{"formula": "YSc2Ir", "sg": "Cmcm", "xc": "r²SCAN", "total spin moment (SOC included) [μB per formula unit]": 0.86}
{"formula": "PtCa6P2", "sg": "P-62m, hexagonal", "xc": "r²SCAN+rVV10", "total spin moment (SOC included) [μB per formula unit]": 0.41}
{"formula": "Sn2ZnLa6", "sg": "P-62m, hexagonal", "xc": "r²SCAN", "total spin moment (SOC included) [μB per formula unit]": 2.16}
{"formula": "Ba3BiO6", "sg": "P21/c", "xc": "r²SCAN", "total spin moment (SOC included) [μB per formula unit]": 0.99}
{"formula": "SnNi3Li4O8", "sg": "C2/m, monoclinic", "xc": "r²SCAN+U", "total spin moment (SOC included) [μB per formula unit]": 4.00}
{"formula": "Pd14AuSb", "sg": "Amm2", "xc": "r²SCAN", "total spin moment (SOC included) [μB per formula unit]": 2.08}
{"formula": "U2LiO6", "sg": "Pnn2, orthorhombic", "xc": "r²SCAN+U", "total spin moment (SOC included) [μB per formula unit]": 0.93}
{"formula": "WMnFe", "sg": "R-3m", "xc": "r²SCAN", "total spin moment (SOC included) [μB per formula unit]": 0.55}
{"formula": "SnCu5Sc12", "sg": "Immm, orthorhombic", "xc": "r²SCAN", "total spin moment (SOC included) [μB per formula unit]": 0.52}
{"formula": "U4As3N4", "sg": "Amm2", "xc": "r²SCAN", "total spin moment (SOC included) [μB per formula unit]": 4.97}
{"formula": "In2AuSr3Ba3", "sg": "P-62m, hexagonal", "xc": "r²SCAN", "total spin moment (SOC included) [μB per formula unit]": 1.75}
{"formula": "SnAuLa2", "sg": "P21/m, monoclinic", "xc": "r²SCAN", "total spin moment (SOC included) [μB per formula unit]": 0.48}
{"formula": "Sr4GeBi", "sg": "C2/c", "xc": "r²SCAN", "total spin moment (SOC included) [μB per formula unit]": 0.38}
{"formula": "Pa8MgS17", "sg": "C2/m, monoclinic", "xc": "r²SCAN", "total spin moment (SOC included) [μB per formula unit]": 7.22}
{"formula": "V3PtBe8", "sg": "P3m1", "xc": "r²SCAN", "total spin moment (SOC included) [μB per formula unit]": 1.11}
{"formula": "Pd2IrLa8", "sg": "C2/m, monoclinic", "xc": "r²SCAN", "total spin moment (SOC included) [μB per formula unit]": 1.33}